Calculated properties

NiAs-type titanium monoselenide, W on the Ti site, 1/18 substitution | r²SCAN | energy of substitution 3.20 eV
hexagonal germania, Fe on the Ge site, 1/9 substitution | r²SCAN | cell spin magnetic moment 4 μ_B | highest spin magnetic moment among all atomic sites 3.091 μ_B